compound & system & method & remark & result \\
\hline
aqueous cleavage of the Ti-N bond of Ti(NH2)3-NHTi(NH2)3 (a cluster model of a nitrogen-rich nitride of Ti) by H3PO4 & 3 additional explicit waters, etchant concentration 1 mol/L, via initial coordination of the entering group to the metal & LC-ωPBE-D3(BJ)/SMD//B3LYP-D4 & this method missed its lab check; in ωB97M-V/SMD it lies below a neighboring minimum, so is no barrier from that side; includes the metal's uptake of water; the metal may hold too few waters; forms with a further bridge, which can be much lower, were left out & ΔG_TS1 relative to the sum of the isolated reactants (Ti–O bond making, T = 25 °C) -422.8 kJ mol⁻¹ \\
Si–O bond cleavage in Si(OH)F2-OSiH3 (a cluster model of SiO2) by F⁻ in aqueous solution & microsolvated by 3 extra waters, 1 mol/L etchant, associative route & ωB97M-V/SMD//B3LYP-D4 & this method missed its lab check; no saddle was found, so a constrained structure stands in for it & ΔG_TS1 relative to the sum of the isolated reactants (Si–F bond making, T = 25 °C) 31.3 kJ mol⁻¹ \\
the aqueous cleavage of the Si-Br bond of Si(SiH3)3-Br (a cluster model of silicon after a halogen's etch) by water (helped by HF) & 3 further explicit waters, etchant at 1 mol/L, associative path & r2SCAN-D4/SMD//B3LYP-D4 & this method missed its lab check; no saddle was found, so a constrained structure stands in for it & ΔG_TS1 relative to the sum of the isolated reactants (Si–O bond making, T = 25 °C) 43.7 kJ mol⁻¹ \\
breaking of the Zr–O bond in the ZrO2 model compound Zr(OH)3-OZr(OH)3 by the HO2⁻ ion (its O–O bond remaining unbroken) under aqueous conditions & 3 additional explicit waters, etchant concentration 1 mol/L, via initial coordination of the entering group to the metal & LC-ωPBE-D3(BJ)/SMD//B3LYP-D4 & this method missed its lab check; no saddle was found, so a constrained structure stands in for it; includes the metal's uptake of water; the metal may hold too few waters; forms with a further bridge, which can be much lower, were left out & ΔG_TS1 relative to the sum of the isolated reactants (Zr–O bond making, T = 25 °C) -64.6 kJ mol⁻¹ \\